At the rVV10 level, Se in #12 (pressurized to 2 GPa) shows a lattice constant a of 7.071 Å, a lattice constant b of 3.853 Å, a lattice constant c of 4.503 Å, a density of 4.992 g/cm³, a mean distance to the nearest neighbour of 2.376 Å and a shortest distance from Se to its first shell of neighbours of 2.376 Å. Experimentally, Se (phase not stated) at ambient pressure has a density of 4.79 g/cm³ (one of several solid forms).
According to WC, WN2 in P-6m2 (+2.4% biaxial strain in the (10-10) plane) has an energy relative to the unstrained cell of 28.23 meV/atom and a mean in-plane stress, positive in tension of 19.27 GPa.
At the HISS level, K2AlTlI6 in #146 (same cell size and shape as K2ScTlI6) shows a calculated band gap of 2.98 eV.
According to SevenNet-l3i5 (machine-learned potential), Ga2Sb in #194 has a highest zone-centre vibration of the computed cell of 99.23 cm⁻¹.
At the rVV10 level, HfZr2Se3S3 in #1 shows a formation energy of -1.50 eV per atom.
According to HSE06 hybrid DFT, CsLaIn2I6 in #146 ((0001) plane strained biaxially by +1.6%, remaining dimensions unchanged) has a calculated smallest direct gap of 3.289 eV.
At the r2SCAN meta-GGA level, Ag2TlBiI4Br2 in #1 (same cell size and shape as Na2TlBiI4Br2) shows a calculated band gap of 2.38 eV.
At the PET-MAD-S 1.6 (machine-learned potential) level, In6N3PAs2 in P31m shows a bulk modulus of 84 GPa.
According to r2SCAN meta-GGA, ordered Ga0.5Al0.5As in #8 has a lowest optical phonon at the zone centre (negative if imaginary) of 66.15 cm⁻¹, a mean electronic relative permittivity of 9.551 and a long-wavelength refractive index (mean over directions) of 3.091.
At the BEEF-vdW level, CdPb3S3Se in #160 shows a hole mass (harmonic mean over directions) of 0.369 m_e.
At the r²SCAN+rVV10 level, Mg2PtAuGa in #15 shows a density of states within about 0.4 eV of the Fermi level of 0.294 states/eV per atom.
At the r2SCAN meta-GGA level, Sr2SeF2 in #139 shows an electron effective mass of 0.63 electron masses.